| crystal | space group | case | method | remark | result |
|---|---|---|---|---|---|
| low quartz (SiO2) | - | Na–Ga complex (Na_i–Ga_Si), charge +1, spin 1/2, about C1 symmetry, nucleus: O with 2 Si at 1.60 to 1.63 Å, 2.54 Å from the atom with the most spin | r²SCAN on HSE06 geometries | HSE06, which gave the structure, may spread the hole too far | ¹⁷O quadrupole coupling constant -4.51 MHz; net spin within the atom's Voronoi cell 0.088 electrons |
| monoclinic HfO2 | - | interstitial Rh atom, charge +2, spin 1/2, about Ci symmetry, nucleus: O with 4 Hf at 2.18 to 2.28 Å, 2.61 Å from the atom with the most spin, mean of 2 alike | r²SCAN on HSE06 geometries | the sign means little, as η is near 1 | ¹⁷O quadrupole coupling constant -1.82 MHz |
| monoclinic ZrO2 | - | H–La complex (H_i–La_Zr), charge +1, spin 1/2, about C1 symmetry, nucleus: O with 1 O at 2.10 Å and 4 Zr at 2.22 to 2.45 Å, 2.1 Å from the atom with the most spin | r²SCAN on HSE06 geometries | a lower, rearranged state exists | ¹⁷O quadrupole coupling constant -6.59 MHz; net spin within the atom's Voronoi cell 0.427 electrons |
| α-Al2O3 | R-3c | interstitial Ag, charge 0, spin 1/2, about C3 symmetry, nucleus: O with 4 Al at 1.92 to 2.11 Å and 1 Ag at 2.27 Å, 4.03 Å from the atom with the most spin, mean of 3 alike | r²SCAN on HSE06 geometries | this charge is never the stable one | ¹⁷O quadrupole coupling constant 1.91 MHz; net spin within the atom's Voronoi cell 0.006 electrons |
| ordered Hf0.5Zr0.5O2 | Pc, No. 7 | W–La complex (W_Hf–La_Zr), polar orthorhombic phase, Hf and Zr in alternate (001) planes, charge -2, spin 3/2, about C1 symmetry, nucleus: O with 2 Zr at 2.01 to 2.14 Å and 1 W at 2.06 Å, 2.06 Å from the atom with the most spin | HSE06 | the sign means little, as η is near 1 | ¹⁷O quadrupole coupling constant -2.04 MHz; quadrupolar asymmetry parameter ηQ 1 |
| monoclinic InGaZnO4 | P2/m, No. 10 | N–N complex (N_O–N_O), Ga and Zn ordered in rows, charge +1, spin 1/2, on the O site with 2 Ga and 2 Zn at a mean 1.99 Å and the O site with 2 Ga and 2 Zn at a mean 1.99 Å, about C2h symmetry, nucleus: O with 2 Ga at 1.87 to 1.93 Å and 2 Zn at 1.98 to 2.25 Å, 2.83 Å from the atom with the most spin, mean of 4 alike | r²SCAN on HSE06 geometries | - | ¹⁷O quadrupole coupling constant -4.10 MHz; net spin within the atom's Voronoi cell 0.008 electrons |
| hexagonal La2O3 | - | vacancy–Zr complex (Vac_O–Zr_La), charge -2, spin 3/2, on the O site with 4 La at a mean 2.39 Å, about C3v symmetry, nucleus: O with 1 Zr at 2.06 Å and 3 La at 2.41 to 2.61 Å, 2.61 Å from the atom with the most spin, mean of 3 alike | r²SCAN on HSE06 geometries | - | ¹⁷O quadrupole coupling constant -1.21 MHz; net spin within the atom's Voronoi cell 0.110 electrons |
| MgO | - | F–B complex (F_O–B_Mg), charge -1, spin 1/2, about Cs symmetry, nucleus: O with 5 Mg at 1.98 to 2.06 Å, 3.24 Å from the atom with the most spin | r²SCAN on HSE06 geometries | - | ¹⁷O quadrupole coupling constant 1.47 MHz; net spin within the atom's Voronoi cell 0.013 electrons |
| rutile SnO2 | P42/mnm | Re on Sn's site, charge +2, spin 1/2, about D2h symmetry, nucleus: O with 1 Re at 1.94 Å and 2 Sn at 2.14 to 2.17 Å, 1.94 Å from the atom with the most spin, mean of 4 alike | r²SCAN on HSE06 geometries | - | ¹⁷O quadrupole coupling constant 3.25 MHz; net spin within the atom's Voronoi cell 0.037 electrons |
| beta-Ga2O3 | C2/m, No. 12 | Sn–Mg complex (Sn_Ga–Mg_Ga), charge +1, spin 1/2, on the Ga site with 6 O at a mean 2.00 Å and the Ga site with 6 O at a mean 2.00 Å, about C1 symmetry, nucleus: O with 3 Ga at 1.84 to 1.96 Å, 3.03 Å from the atom with the most spin | r²SCAN on HSE06 geometries | - | ¹⁷O quadrupole coupling constant 4.20 MHz; net spin within the atom's Voronoi cell 0.042 electrons |
| rutile (TiO2) | - | Pt-on-Ti substitution, charge +2, spin 1, about C1 symmetry, nucleus: O with 3 Ti at 1.91 to 2.00 Å, 2.77 Å from the atom with the most spin, mean of 2 alike | PBEsol on HSE06 geometries | the sign means little, as η is near 1 | ¹⁷O quadrupole coupling constant 0.86 MHz |
| cubic Y2O3 | Ia-3 | F on O's site next to F on O's site, charge -1, spin 1/2, about C1 symmetry, nucleus: O with 4 Y at 2.22 to 2.28 Å, 3.97 Å from the atom with the most spin | HSE06 | the sign means little, as η is near 1 | ¹⁷O quadrupole coupling constant -0.81 MHz; quadrupolar asymmetry parameter ηQ 0.90 |